[DFT-r2SCAN] Ba2RhIn2 (space group #12): states at the Fermi level = 0.63 per eV per atom
[DFT-r2SCAN] LiSr2ReN4 (space group #11): quadrupole coupling size (Re) = 309 MHz, highest NQR line (Re) = 81.8 MHz
[DFT-r2SCAN] Pt6AuGa (space group P4/mmm): states at the Fermi level = 1.03 per eV per atom
[DFT-r2SCAN] YPd3Al9 (space group R32): resistivity times mean free path along worst axis = 33.9 ×10⁻¹⁶ Ω m²
[r2SCAN+U shifted to the HSE06 gap] LiMnAlO4 (space group #74): refractive index at long wavelengths = 2.06, electronic permittivity = 4.26, refractive index at 589 nm = 2.14, birefringence at long wavelengths = 0.167, birefringence at 589 nm = 0.193, Abbe number = 19
[DFT-r2SCAN] YPd2Sn4 (space group Pnma): mean Bader basin volume (Y) = 17.1 Å³, mean Bader basin volume (Pd) = 21.3 Å³, mean Bader basin volume (Sn) = 24.1 Å³
[r2SCAN+rVV10] BaCdS2 (space group #62): bulk modulus = 47 GPa
[r2SCAN+rVV10] C10H10S8 (space group #2): electron effective mass = 8.90 electron masses
[DFT-r2SCAN] Sc4Ni2Ir (space group #166): absorption of a small sphere in water (400 to 700 nm) = 18 μm²/μm³, absorption of a small sphere in water (700 to 1350 nm) = 6.8 μm²/μm³
[DFT-r2SCAN] La6Co13Bi (space group #140): mean Bader charge (La) = 1.05 e, mean Bader charge (Co) = -0.34 e, mean Bader charge (Bi) = -1.80 e
[DFT-HSE06] TlCr(SO4)2 (space group #12): sizes of the largest moments within atomic spheres (Cr) = 2.45 μB
[r2SCAN+rVV10 shifted to the HSE06 gap] Rb2NpPuBr8 (space group #2): refractive index at 589 nm (at 21° from a) = 1.72, refractive index at 589 nm (at 36° from b) = 1.79, refractive index at 589 nm (at 11° from c) = 1.83
[DFT-r2SCAN] Nb5P4 (space group #87): colour CIELAB (L*) = 74, colour CIELAB (a*) = 3, colour CIELAB (b*) = 2, colour CIELAB (C*) = 3
[r2SCAN+U+rVV10] Rb2CrI6 (space group #225): states at the Fermi level per eV per atom of its element (Cr 3d) = 0.020, states at the Fermi level per eV per atom of its element (I 5p) = 1.03
[DFT-r2SCAN] EuAg4Sb2 (space group #166): wavelength (dip in reflectance) = 430 nm, reflectance (dip in reflectance) = 43 %
[r2SCAN+rVV10] CaSb2S4 (space group #5): elastic constant (C44) = 1.5 GPa, elastic constant (C55) = 25.5 GPa, elastic constant (C66) = 5.3 GPa, elastic constant (C15) = 1.8 GPa, elastic constant (C25) = 0.5 GPa, elastic constant (C35) = 2.3 GPa
[DFT-r2SCAN] Ba2Rh5Ga4 (space group #69): mean Bader basin volume (Ba) = 24.9 Å³, mean Bader basin volume (Rh) = 21.3 Å³, mean Bader basin volume (Ga) = 15.4 Å³
[DFT-r2SCAN] Ni3Ga2Al (space group P4/mmm): unscreened plasma energy of free electrons = 7.00 eV, least unscreened plasma energy over polarisations = 6.69 eV, lowest plasmon = 17.90 eV, sunlight absorbed by an opaque piece = 38 %, daylight through a 10 nm film = 38 %, width of hyperbolic range = 0.00 eV
[DFT-r2SCAN] YPuO2Te (space group #107): volume = 19.9 Å³ per atom
[DFT-r2SCAN] Zr2IrPt (space group #26): plasma frequency = 3.36 eV, rms Fermi velocity = 3.26 ×10⁵ m/s, resistivity times mean free path = 15.3 ×10⁻¹⁶ Ω m², lowest plasma frequency = 3.01 eV, highest plasma frequency = 3.60 eV, resistivity times mean free path along best axis = 13.4 ×10⁻¹⁶ Ω m²
[DFT-r2SCAN] ScZrCo (space group Cm): magnetic moment = 0.00 μB per atom
[DFT-r2SCAN] ordered LaZn2In0.5Al1.5 (space group #115): field gradient Vzz (La) = 5.59 ×10²¹ V/m², field gradient's asymmetry (La) = 0.13, quadrupole coupling size (La) = 27.9 MHz, highest NQR line (La) = 5.96 MHz, field gradient Vzz (In) = -9.14 ×10²¹ V/m², field gradient's asymmetry (In) = 0.00
[r2SCAN+U] Ce2PuO4Te (space group #123): volume = 18.3 Å³ per atom
[r2SCAN+U] Ba2CuF6 (space group #12): mean Bader charge (Ba) = 1.73 e, mean Bader charge (Cu) = 1.41 e, mean Bader charge (F) = -0.81 e